Simulation summary

Ba3Ge5 (Cmcm) by r2SCAN meta-GGA => avg. Bader charge (Ba) 1.21 e, avg. Bader charge (Ge) -0.72 e
Nb2VC2 (C2/m) by r2SCAN meta-GGA => avg. Bader charge (Nb) 1.43 e, avg. Bader charge (V) 0.93 e, avg. Bader charge (C) -1.89 e
Ba3Mg3Sn8 (Immm) by r2SCAN meta-GGA => avg. Bader charge (Ba) 1.27 e, avg. Bader charge (Mg) 1.22 e, avg. Bader charge (Sn) -0.93 e
Nb6CuGa (Pm-3) by r2SCAN meta-GGA => avg. Bader charge (Nb) 0.31 e, avg. Bader charge (Cu) -0.93 e, avg. Bader charge (Ga) -0.91 e